{"formula": "Cd2SeTe", "sg": "R3m", "xc": "PBE", "calculated direct gap E_g,dir [eV]": 0.280}
{"formula": "Zr2TiSiO8", "sg": "I-4m2", "xc": "PBE", "hole eff. mass (directional harmonic avg.) [m_e]": 4.308, "isotropic shear modulus μ (Hill approximation) [GPa]": 71.42, "isotropic Young's modulus in the Voigt–Reuss–Hill (VRH) scheme [GPa]": 190.9, "elastic stiffness coefficient c11 [GPa]": 335.5, "elastic stiffness coefficient c12 [GPa]": 81.91, "elastic stiffness coefficient c13 [GPa]": 134.7}